Computed values

| compound | symmetry | system | functional | result |
|---|---|---|---|---|
| Sc$_2$SiS | Cmcm | neutral Sc vacancy (VSc) (7-fold site), supercell of 32 atoms | hybrid DFT (HSE06) | average DOS within approximately ±0.4 eV of the Fermi level 0.370 states/eV per atom |
| Hf$_2$Ge | I4/mcm | Ga at the Ge position (GaGe), 1/8 substitution | SG4 | average DOS within approximately ±0.4 eV of the Fermi level 0.508 states/eV per atom |
| FeSN | Pmn2$_1$ | - | r²SCAN+SOC | average DOS within approximately ±0.4 eV of the Fermi level 0.200 states/eV per atom; largest atomic spin magnetic moment 0.809 Bohr magnetons; maximum absolute m$_{orb}$ over all atomic sites 0.003 Bohr magnetons |
| Ba2Nb13AgO18 | Fmm2 | - | r²SCAN+D3(BJ) | average DOS within approximately ±0.4 eV of the Fermi level 0.289 states/eV per atom |